DFT results

At the DFT-r2SCAN level, Au$_3$Ba$_2$Sr$_2$ (space group I2$_1$3, No. 199) shows a bulk modulus of 28 GPa.
At the r2SCAN+U+rVV10 level, FeLaO$_6$SrTi (space group F$\bar{4}$3m, No. 216) shows a largest atomic moment of 3.97 μB, a magnetisation of 0.00 T and a lead of parallel spins over the best other order of -23 meV per magnetic atom.